DFT results

compound & symmetry & method & cell volume per atom [Å^3/atom] \\
\hline
WCl3 (tungsten chloride) & No. 193 & r2SCAN+U & 28 \\
Cu2Be7Te8 (copper beryllium telluride) & No. 115 & r²SCAN & 22 \\
YTh2SiN5 & No. 68 & r²SCAN & 14 \\
GdNi3IrB (gadolinium nickel iridium boride) & No. 191 & r²SCAN & 13 \\